First-principles data

| crystal | space group | case | functional | remark | CBM depth below vacuum [eV] |
|---|---|---|---|---|---|
| BiSbSeTe<sub>2</sub> | No. 160 | atomically thin sheet, 2-layer slab | PBE+D3(BJ) | doubtful | 4.53 |
| Al<sub>5</sub>P<sub>2</sub>As<sub>3</sub>(100) surface | No. 119 | 7.9 Å thick film | HSE06 | - | 4.03 |
| SnGeSSe | No. 26 | atomically thin sheet, 2-layer slab | LDA | doubtful | 4.34 |
| MgZnO<sub>2</sub>(100) surface | No. 59 | 6.1 Å thick film | revTPSS | doubtful: the cells may differ in a second way, such as a distortion that only some of them made, so their differences needn't come from the stated change | 2.61 |